{"formula": "fluorinated wurtzite ZnO(10-10) (F coverage 11.9 nm⁻²)", "case": "surface Zn atom (bonded to 2 O and F, and to I of the adsorbate; 1.1 Å below the adsorbate-free surface's top heavy atom) beside reacted SiH2I2 (split into FH2ISi (with F from the slab, with no bond to the surface) and I (on Zn)), adsorbed at an areal density of 0.75/nm²", "xc": "HSE06 ΔSCF on r²SCAN+rVV10 geometries", "remark": "its lab check passed, but had no case like this; the surface is metastable, as it has a lower form; its calibration, in a metal, may not carry over; other products may be lower", "BE(Zn 2p3/2) relative to E_vac of the surface prior to adsorption (single-line experimental calibration) [eV]": 1028.34}
{"formula": "bare Ge(100) slab with p(2×2) dimer buckling", "case": "Zn atom (bonded to 2 Ge of the surface) of the adsorbed product of the step ZnEt* → Zn* + Et* (earlier: ZnEt2 dissociates at its bond to Et), adsorbed at an areal density of 0.78/nm²", "xc": "PBEsol ΔSCF on r²SCAN+rVV10 geometries", "remark": "its lab check passed, but had no case like this; its calibration, in a metal, may not carry over; the product may have lower forms", "BE(Zn 2p3/2) relative to E_vac of the surface prior to adsorption (single-line experimental calibration) [eV]": 1026.78}
{"formula": "hydroxylated SnO₂(110) surface of rutile carrying 4.7 terminal plus 4.7 bridging OH per nm²", "case": "Zn atom (bonded to 5 O and Sn of the surface) of the adsorbed product of the step O-H* + O-ZnEt* → (O)2Zn* + C2H6 (earlier: ZnEt2 binds at O-H and loses Et as C2H6), adsorbed at an areal density of 0.78/nm²", "xc": "HSE06 ΔSCF on r²SCAN+rVV10 geometries", "remark": "its lab check passed, but had no case like this; its calibration, in a metal, may not carry over; the product may have lower forms", "BE(Zn 2p3/2) relative to E_vac of the surface prior to adsorption (single-line experimental calibration) [eV]": 1028.06}
{"formula": "(OH + H)/GaAs(110) (one Ga-OH bond per top Ga, one As-H bond per top As)", "case": "Zn atom (in C2H5Zn; bonded to C, and to 2 O of the surface) of the adsorbed product of the step O-H* + ZnEt2 → O-ZnEt* + C2H6, adsorbed at an areal density of 0.74/nm²", "xc": "HSE06 ΔSCF on r²SCAN+rVV10 geometries", "remark": "its lab check passed, but had no case like this; the surface is metastable, as it has a lower form; its calibration, in a metal, may not carry over; the product may have lower forms", "BE(Zn 2p3/2) relative to E_vac of the surface prior to adsorption (single-line experimental calibration) [eV]": 1026.17}